Simulation summary

With HSE06, we obtain for Ba2O6TiZr (#225) a net moment of 0.0 μB/atom. With r²SCAN+rVV10, we obtain for Bi3La2Sr (#164) a net moment of 0.0 μB/atom.